Simulation summary

Calculations on MoReS4 (Cm) with LDA (remark: doubtful: it includes the strain energy of another functional's geometry) yield a formation energy of -0.79 eV per atom.

With PET-OMat-S (machine-learned potential), we obtain for MnPt4Ni3 (P4mm) a formation energy of -0.15 eV per atom.

Calculations on Pb2HfZrO6 (I4/m) with r²SCAN (remark: doubtful: it includes the strain energy of another functional's geometry) yield a formation energy of -2.72 eV per atom.

With rSCAN, we obtain for ordered Ge0.5Si0.5C (P3m1) a formation energy of 0.02 eV per atom.